DFT results

Crystal & Functional & Remark & Result \\
\hline
I4/mmm In(110) on Pm-3n V3Si(100), fit 3 & r2SCAN+rVV10 & - & work of separation 2.44 J/m²; shortest distance across 2.79 Å; contact potential -0.318 eV \\
MnPt(110) on a Fe$_4$N(110) substrate & r2SCAN+rVV10 & - & work of separation 3.41 J/m²; shortest distance across 2.39 Å; contact potential 0.511 eV \\
P63/mmc Sr(0001) on Cmce BaSiN2(010) & r2SCAN+rVV10 & this method failed a lab check: work of separation & work of separation 0.480 J/m² \\
Fm-3m Au(110) on C2/m AlWO4(20-1) & r2SCAN+rVV10 & this method failed a lab check: work of separation & work of separation 0.827 J/m² \\